DFT results

- the reaction 2 Ni(PF3)4(g) + 4 SiHCl3(g) → Ni2Si(s) + 3 SiCl4(g) + 8 PF3(g) + 2 H2(g): RPBE//rev-vdW-DF2 (remark: this method missed its lab check, putting depositions too far uphill) reaction energy (electronic) 1.67 eV, free energy of reaction, ΔG_r, at 200 °C and a partial pressure of 1 bar for each gas -3.76 eV, free energy of reaction, ΔG_r, at 300 °C and a partial pressure of 1 bar for each gas -4.77 eV, free energy of reaction, ΔG_r, at 400 °C and a partial pressure of 1 bar for each gas -5.76 eV
- the reaction Ti(N(CH3)2)3Cp(g) + 11 AlH(CH3)2(g) → TiAl(s) + 10 Al(CH3)3(g) + 3 HCN(g) + 7/2 H2(g): optB88-vdW//rev-vdW-DF2 (remark: this method missed its lab check, putting depositions too far uphill) reaction energy (electronic) -0.08 eV, free energy of reaction, ΔG_r, at 200 °C and a partial pressure of 1 bar for each gas -3.42 eV, free energy of reaction, ΔG_r, at 300 °C and a partial pressure of 1 bar for each gas -4.11 eV, free energy of reaction, ΔG_r, at 400 °C and a partial pressure of 1 bar for each gas -4.79 eV
- the reaction Ir(CH2CHCHCH2)Cp(g) + 4/3 O3(g) → Ir(s) + CpH(g) + 5/6 CH2CHCHCH2(g) + 2/3 CO2(g) + 4/3 O2(g): rev-vdW-DF2 (remark: this method missed its lab check, putting depositions too far uphill) reaction energy (electronic) -5.09 eV, free energy of reaction, ΔG_r, at 200 °C and a partial pressure of 1 bar for each gas -6.31 eV, free energy of reaction, ΔG_r, at 300 °C and a partial pressure of 1 bar for each gas -6.56 eV, free energy of reaction, ΔG_r, at 400 °C and a partial pressure of 1 bar for each gas -6.81 eV
- reaction Ni(acac)2(g) + 16 H2O(g) → Ni(s) + 10 CO2(g) + 23 H2(g), acac: acetylacetonate: rev-vdW-DF2 (remark: this method missed its lab check, putting depositions too far uphill) reaction energy (electronic) 8.68 eV, free energy of reaction, ΔG_r, at 200 °C and a partial pressure of 1 bar for each gas -3.99 eV, free energy of reaction, ΔG_r, at 300 °C and a partial pressure of 1 bar for each gas -5.76 eV, free energy of reaction, ΔG_r, at 400 °C and a partial pressure of 1 bar for each gas -7.58 eV
- reaction Co(iPr-dad)2(g) + Al(CH3CH(CH2)CH3)3(g) → CoAl(s) + 3 CH3C(CH2)CH3(g) + 4 CH3CCH(g) + 4 HCN(g) + 15/2 H2(g), iPr-dad: 1,4-diisopropyl-1,4-diazabutadiene: optB88-vdW//rev-vdW-DF2 (remark: this method missed its lab check, putting depositions too far uphill) reaction energy (electronic) 16.84 eV, free energy of reaction, ΔG_r, at 200 °C and a partial pressure of 1 bar for each gas 2.48 eV, free energy of reaction, ΔG_r, at 300 °C and a partial pressure of 1 bar for each gas -0.01 eV, free energy of reaction, ΔG_r, at 400 °C and a partial pressure of 1 bar for each gas -2.51 eV
- reaction Zr(N(CH3)2)4(g) + 2 SiH3N(CH3)2(g) → ZrSi2(s) + 6 CH3NCH2(g) + 6 H2(g): r²SCAN+rVV10//rev-vdW-DF2 (remark: this method missed its lab check, putting depositions too far uphill) reaction energy (electronic) 8.05 eV, free energy of reaction, ΔG_r, at 200 °C and a partial pressure of 1 bar for each gas 1.36 eV, free energy of reaction, ΔG_r, at 300 °C and a partial pressure of 1 bar for each gas 0.20 eV, free energy of reaction, ΔG_r, at 400 °C and a partial pressure of 1 bar for each gas -0.97 eV
- reaction Rh(acac)3(g) + 9 N2H4(g) → Rh(s) + 6 CO(g) + 21/2 H2(g) + 9 N2(g) + 9 CH4(g), acac: acetylacetonate: optB88-vdW//rev-vdW-DF2 (remark: this method missed its lab check, putting depositions too far uphill) reaction energy (electronic) -3.37 eV, free energy of reaction, ΔG_r, at 200 °C and a partial pressure of 1 bar for each gas -23.51 eV, free energy of reaction, ΔG_r, at 300 °C and a partial pressure of 1 bar for each gas -26.87 eV, free energy of reaction, ΔG_r, at 400 °C and a partial pressure of 1 bar for each gas -30.25 eV
- the reaction Ni(iPr-amd)2(g) + 4 SiH2Cl2(g) → NiSi2(s) + 2 SiCl2(g) + 6 C2H4(g) + 4 HCN(g) + 5 H2(g) + 4 HCl(g), iPr-amd: N,N'-diisopropylacetamidinate: RPBE//rev-vdW-DF2 (remark: this method missed its lab check, putting depositions too far uphill) reaction energy (electronic) 13.40 eV, free energy of reaction, ΔG_r, at 200 °C and a partial pressure of 1 bar for each gas 0.32 eV, free energy of reaction, ΔG_r, at 300 °C and a partial pressure of 1 bar for each gas -2.03 eV, free energy of reaction, ΔG_r, at 400 °C and a partial pressure of 1 bar for each gas -4.38 eV
- reaction of MoF6 gas with 3 SiH4 gas to form solid molybdenum, 3 SiF2(g) and 6 H2(g): RPBE//rev-vdW-DF2 (remark: this method missed its lab check, putting depositions too far uphill) reaction energy (electronic) -1.52 eV, free energy of reaction, ΔG_r, at 200 °C and a partial pressure of 1 bar for each gas -5.06 eV, free energy of reaction, ΔG_r, at 300 °C and a partial pressure of 1 bar for each gas -5.74 eV, free energy of reaction, ΔG_r, at 400 °C and a partial pressure of 1 bar for each gas -6.41 eV
- reaction WO2Cl2(g) + 3/2 N2H4(g) → W(s) + 3/2 N2(g) + 2 HCl(g) + 2 H2O(g): RPBE//rev-vdW-DF2 (remark: this method missed its lab check, putting depositions too far uphill) reaction energy (electronic) 0.39 eV, free energy of reaction, ΔG_r, at 200 °C and a partial pressure of 1 bar for each gas -1.89 eV, free energy of reaction, ΔG_r, at 300 °C and a partial pressure of 1 bar for each gas -2.30 eV, free energy of reaction, ΔG_r, at 400 °C and a partial pressure of 1 bar for each gas -2.70 eV
- reaction Ru(EtCp)2(g) + Al(C2H5)3(g) → RuAl(s) + 7/2 CH3CCH(g) + 19/4 C2H4(g): RPBE//rev-vdW-DF2 (remark: this method missed its lab check, putting depositions too far uphill) reaction energy (electronic) 6.69 eV, free energy of reaction, ΔG_r, at 200 °C and a partial pressure of 1 bar for each gas 1.16 eV, free energy of reaction, ΔG_r, at 300 °C and a partial pressure of 1 bar for each gas 0.12 eV, free energy of reaction, ΔG_r, at 400 °C and a partial pressure of 1 bar for each gas -0.90 eV
- the reaction 5 MoH2Cp2(g) + 3 SiH3N(CH3)2(g) → Mo5Si3(s) + 10 CpH(g) + 3 CH3NCH2(g) + 6 H2(g): rev-vdW-DF2 (remark: this method missed its lab check, putting depositions too far uphill) reaction energy (electronic) 1.85 eV, free energy of reaction, ΔG_r, at 200 °C and a partial pressure of 1 bar for each gas -6.23 eV, free energy of reaction, ΔG_r, at 300 °C and a partial pressure of 1 bar for each gas -7.84 eV, free energy of reaction, ΔG_r, at 400 °C and a partial pressure of 1 bar for each gas -9.42 eV
- overall reaction MoI4(g) + 12 SiH2Cl2(g) = MoSi2(s) + 8 SiHCl3(g) + 2 SiI2(g) + 8 H2(g): r²SCAN+rVV10//rev-vdW-DF2 (remark: this method missed its lab check, putting depositions too far uphill) reaction energy (electronic) -0.45 eV, free energy of reaction, ΔG_r, at 200 °C and a partial pressure of 1 bar for each gas -3.00 eV, free energy of reaction, ΔG_r, at 300 °C and a partial pressure of 1 bar for each gas -3.44 eV, free energy of reaction, ΔG_r, at 400 °C and a partial pressure of 1 bar for each gas -3.91 eV
- reaction HfBr4(g) + 4 SiH2Cl2(g) → HfSi2(s) + 2 SiBr2(g) + 8 HCl(g): RPBE//rev-vdW-DF2 (remark: this method missed its lab check, putting depositions too far uphill) reaction energy (electronic) 9.35 eV, free energy of reaction, ΔG_r, at 200 °C and a partial pressure of 1 bar for each gas 6.06 eV, free energy of reaction, ΔG_r, at 300 °C and a partial pressure of 1 bar for each gas 5.42 eV, free energy of reaction, ΔG_r, at 400 °C and a partial pressure of 1 bar for each gas 4.77 eV
- reaction Pt(CH3)3Cp(g) + 23 O3(g) → Pt(s) + 8 CO2(g) + 23 O2(g) + 7 H2O(g): optB88-vdW//rev-vdW-DF2 (remark: this method missed its lab check, putting depositions too far uphill) reaction energy (electronic) -80.55 eV, free energy of reaction, ΔG_r, at 200 °C and a partial pressure of 1 bar for each gas -89.52 eV, free energy of reaction, ΔG_r, at 300 °C and a partial pressure of 1 bar for each gas -91.49 eV, free energy of reaction, ΔG_r, at 400 °C and a partial pressure of 1 bar for each gas -93.41 eV
- the reaction Cu(P(CH3)3)Cp(g) + 1/2 CH3CH(CH3)OH(g) → Cu(s) + CpH(g) + P(CH3)3(g) + 1/2 CH3C(CH3)O(g): RPBE//rev-vdW-DF2 (remark: this method missed its lab check, putting depositions too far uphill) reaction energy (electronic) -0.07 eV, free energy of reaction, ΔG_r, at 200 °C and a partial pressure of 1 bar for each gas -0.85 eV, free energy of reaction, ΔG_r, at 300 °C and a partial pressure of 1 bar for each gas -0.99 eV, free energy of reaction, ΔG_r, at 400 °C and a partial pressure of 1 bar for each gas -1.12 eV